According to B3LYP-D4/C-PCM with 12 explicit outer waters, aqueous [Ce(C5HF6O2)(H2O)6]²⁺ (square antiprismatic, doublet, ligand bound by 2 carbonyl O; ligand, in any protonation state: hexafluoroacetylacetonate) has a mean bond length from Ce to the ligand's carbonyl O of 2.492 Å, a mean bond length from Ce to water of 2.571 Å, a number of hydrogen bonds donated to the outer waters of 11 and a number of hydrogen bonds accepted from the outer waters of 2.